First-principles data

At the r2SCAN level, RhGe4 (P3121) shows a mean net atomic charge of Rh from Bader analysis of -0.66 e and a mean net atomic charge of Ge from Bader analysis of 0.16 e.